DFT results

According to Boltzmann equation in r²SCAN, Cu2InAlSe4 (space group I-4) has a r2SCAN Boltzmann-transport lattice thermal conductivity anisotropy (highest/lowest direction) at 300 K of 1.03, a r2SCAN BTE phonon thermal conductivity κph in the direction of poorest heat conduction at 300 K of 5.07 W/m·K, a mode-averaged phonon linewidth normalized by frequency at 300 K with the r2SCAN meta-GGA of 2.4 % and a lattice thermal conductivity (κxx + κyy + κzz)/3 at 300 K (r2SCAN, BTE) of 5.12 W/m·K.
According to r2SCAN, SrAl2O(BO3)2 (space group R-3c) has a calculated bandgap of 5.31 eV.
According to r²SCAN+rVV10, orthorhombic Ca2Si (space group Pnma) has a volumetric mass density of 2.20 g/cm³, an energy relative to the most stable decomposition products of -44 meV per atom and an E_coh of 3.64 eV per atom. Experimentally, it has a density of 2.12 g/cm³ (X-ray density).
According to r2SCAN, Pb2MgO3 (space group Pnma) has an enthalpy of formation of -1.74 eV per atom.
According to HSE06+D3, Ag2SnTe2Se (space group Cmc21) has an enthalpy of formation of -0.15 eV per atom.
At the r2SCAN level, olivine-type Mn2SiS4 (space group Pnma) shows a maximum magnetic moment on an individual atom of 4.34 μ_B, a net magnetization of 0.00 T and an E(lowest non-FM order) − E(FM) of -64 meV per magnetic atom.
According to r²SCAN+DMFT at 600 K with a fixed double counting, YFe5B2 (space group P4/mmm) (double counting: fixed, bands: r2scan, kelvin: 600) has a resistivity change with the assumed scattering rate scaled by 0.1 of 10 %, a paramagnetic PF (DMFT, 600 K) of 0.1 μW/(cm K²) and a paramagnetic DMFT electronic thermal conductivity at 600 K of 14.2 W/m·K.
According to r2SCAN, Cu3AsSe2S2 (space group Pmn21) has a κ-weighted median phonon MFP (r2SCAN, BTE, 300 K) of 76.4 nm and a fractional four-phonon contribution to the inverse lifetime of heat-carrying phonons at 300 K from Boltzmann transport theory at the r2SCAN level of 10.3 %.
At the r2SCAN level, Ac3Pt8Au (space group R3m) shows a net magnetization of 0.00 μ_B/atom.
At the HSE06 level, herzenbergite (SnS) shows a Nv*K* for holes (HSE06) of 3.1, a HSE06 hole effective mass along the lightest direction of 0.31 m_e, a maximum effective mass of holes over all directions with the HSE06 hybrid functional of 3.10 m_e, a smallest HSE06 direct gap between the top two valence bands near the band edge of 0.00 eV, an assured valence-band Fermi surface complexity factor Nv*K* from HSE06 of 3.1 and an assured valence-band density of states effective mass at the HSE06 level of 1.02 m_e.
According to r²SCAN+rVV10, LiLuW2O8 (space group P2/c) has a cell volume per atom of 11.8 Å³ per atom.
At the the Bethe-Salpeter equation for an X-ray absorption spectrum (on r²SCAN's bands) level, SrBi4S7 (space group Cm) (element: S, site: S2) (remark: at one of S's 7 sites) shows a S K-edge XANES first-peak cross section (BSE) of 0.36 Mb.